Simulation summary

With r2SCAN meta-GGA, we obtain for TaNb₂Pd₈ (C2/m) a wavelength (dip in reflectance) of 460 nm and a reflectance (dip in reflectance) of 54 %.
Calculations on La₃Se₂S (I4/mmm) with r2SCAN+rVV10 yield a wavelength (dip in reflectance) of 550 nm and a reflectance (dip in reflectance) of 19 %.
With r2SCAN meta-GGA, we obtain for HfRu₄Ga₃ (Pmmm) a wavelength (dip in reflectance) of 690 nm and a reflectance (dip in reflectance) of 34 %.
Calculations on HfRuGa (P-62m) with r2SCAN meta-GGA yield a wavelength (dip in reflectance) of 600 nm and a reflectance (dip in reflectance) of 41 %.